{"compound": "RbLi₂I₃", "space_group": "Pmn2₁, #31", "method": "r²SCAN+rVV10", "formation energy [eV/atom]": -1.44}
{"compound": "Li₄MgPtS₄", "space_group": "C2/m, #12", "method": "HSEsol", "formation energy [eV/atom]": -1.22}
{"compound": "cubic pyrochlore Ca₂Ta₂O₇", "method": "r²SCAN", "formation energy [eV/atom]": -3.31}
{"compound": "InAlTe₂", "space_group": "I4̄2d, #122", "method": "r²SCAN+rVV10", "formation energy [eV/atom]": -0.36}
{"compound": "Zn5Be4Fe3Si6O24", "space_group": "P1", "method": "r²SCAN+U", "formation energy [eV/atom]": -2.48}
{"compound": "BiMgCdAlTe₂", "space_group": "Imm2, #44", "method": "r²SCAN+rVV10", "formation energy [eV/atom]": -0.45}
{"compound": "Ba2BiO2(AsO4)", "space_group": "Cmc21", "method": "HSE", "formation energy [eV/atom]": -2.10}
{"compound": "MgSnTe₂", "space_group": "P6₃mc, #186", "method": "r²SCAN+rVV10", "formation energy [eV/atom]": -0.60}
{"compound": "BaTeO₃", "space_group": "P4₁, #76", "method": "r²SCAN", "formation energy [eV/atom]": -2.06}
{"compound": "Th2C3", "space_group": "I-43d", "method": "GGA-PBEsol", "formation energy [eV/atom]": -0.30}
{"compound": "GeNbCl5F3", "space_group": "P-1", "method": "r²SCAN+rVV10", "formation energy [eV/atom]": -1.99}
{"compound": "NiCuSi4", "space_group": "P4/mmm", "method": "r²SCAN", "formation energy [eV/atom]": -0.03}
{"compound": "Co₂Fe₄TeSe₅", "space_group": "Pm, #6", "method": "r²SCAN", "formation energy [eV/atom]": -0.32}
{"compound": "LiGe₃N₄", "space_group": "Pbca, #61", "method": "r²SCAN+rVV10", "formation energy [eV/atom]": -0.40}
{"compound": "CaLa₃Si₈", "space_group": "P6/mmm, #191", "method": "GGA-PBEsol", "formation energy [eV/atom]": -0.62}
{"compound": "ZnGaPS", "space_group": "R3m", "method": "r²SCAN", "formation energy [eV/atom]": -0.73}